| compound | symmetry | functional | conduction-band effective mass [m0] |
|---|---|---|---|
| Au2N2C2SO | Pm, monoclinic | PBEsol+D3 | 0.89 |